Calculated properties

We ran PBE0-D3(BJ) on gaseous Pt(thd)2 (thd: 2,2,6,6-tetramethyl-3,5-heptanedionato) and found that its Pt-O internuclear separation (center-ligand) is 1.971 Å, its partial charge on the central Pt from IAO population analysis is 0.84 e and its QTAIM charge on the central Pt is 1.01 e.